Calculated properties

[r2SCAN-D4//ωB97X-D3(BJ)] gaseous BaCl, name: barium monochloride (remark: not checked against measurements): vertical IP = 4.91 eV, adiabatic IE = 4.90 eV, electron affinity (vertical) = 0.76 eV, EA_ad = 0.82 eV, vertical detachment energy (VDE) of the anion = 0.81 eV
[CCSD(T)//ωB97X-D3(BJ)] Br⁺ + Zr + 2e⁻ channel in the electron ionization of gas-phase ZrBr (remark: not checked against measurements; includes a large, rough spin-orbit shift; a ground state's spin is unsure; an atom's spin-orbit lowering may be too small): thermochemical reaction threshold ΔE(0 K) = 15.50 eV
[r2SCAN + T-matrix and Boltzmann transport] zincite (ZnO), Zn-site As (AsZn), charge state +1, free-carrier scattering neglected, defect concentration 1 × 10²⁰ cm⁻³, T = 300 K, RTA (remark: this method missed its lab check on dopants that give free carriers; the defect's scattering is probably a little low): phonon frequency at 50% cumulative lattice thermal conductivity = 2.2 THz, mean free path below which phonons carry 50% of the heat = 39 nm
[r2SCAN+rVV10//rev-vdW-DF2] reaction Ti(N(CH3)2)(NH2)* → Ti(N(CH3)2)* + NH2* on N/Ti-terminated TiN(100) (remark: the same calculation in rev-vdW-DF2 missed its lab check; the saddle has no imaginary mode on a rigid slab): Ea from the adsorbed reactant = 2.03 eV
[ωB97M-V/SMD//B3LYP-D4 with 12 explicit outer waters] aqueous-phase ligand exchange [Mg(H2O)6]²⁺ + H3SiO4⁻ → [Mg(H3SiO4)(H2O)5]⁺ + H2O, ligand, in any protonation state: silicate (remark: this method missed its lab check; the method's mean absolute error on like measurements is 1.8 log units): base-10 logarithm of the binding constant K at 25 °C = 2.5, ΔG°_rxn(25 °C) = -14.2 kJ mol⁻¹
[HSE06-D3//r2SCAN+rVV10] AlMe2Cl adsorbed on bare rutile SnO2(110), adsorbed without dissociation, 0.78/nm² (remark: not checked against measurements; depends on the slab's thickness; counts from the monomer, though the vapour can be largely dimers; at best metastable, as a reacted form is lower in r2SCAN+rVV10): E_ads (negative for stable adsorption) = -3.06 eV
[r²SCAN] Ga dangling bond (back-bonds to two As and one O) near Al2O3 on In0.5Ga0.5As(001) with a cation-terminated surface, 0.3 Å into the In0.5Ga0.5As from interface 2, the lower cation-terminated (001) face of In0.5Ga0.5As against Al2O3, Fermi level at the VBM of In0.5Ga0.5As, against H2 molecules (remark: one site in one model; not checked against measurements): formation energy of the defect in charge state +1 relative to the same site passivated by hydrogen = -0.18 eV, formation energy of the defect in charge state 0 relative to the same site passivated by hydrogen = 0.69 eV
[rev-vdW-DF2] HCOOH adsorbed on bare Rh(111), coverage 1.01 per nm², intact (remark: at best metastable, as a reacted form is lower in r2SCAN+rVV10): shortest O(adsorbate)-Rh(surface) bond length = 2.15 angstrom